Simulation summary

When La3N3O4Ti2 (I-4m2) (-1.5% strain along the [001] axis, no transverse cell relaxation) is calculated with GGA-PBE, the directionally averaged hole effective mass (harmonic mean) is 0.545 m0.
We ran r²SCAN on PbZnSSe (P4/mmm) (at 2 GPa) and found that its electronic density of states near the Fermi level (within about 0.2 eV) is 0.183 states/eV per atom and its mean Fermi velocity ⟨v_F⟩ is 7.486 10⁵ m/s.